scandium dioxide (C2/m, #12)
functional: DFT-HSE06
calculated largest E_g near the Fermi energy: 5.309 eV
calculated energy gap between occupied and unoccupied states: 5.309 eV

Sc9Ni3PtAu5 (Cm), far pair
functional: DFT-PBEsol
density of states within about 0.4 eV of the Fermi energy: 0.760 states/eV per atom
pair interaction energy (negative = attractive): -0.110 eV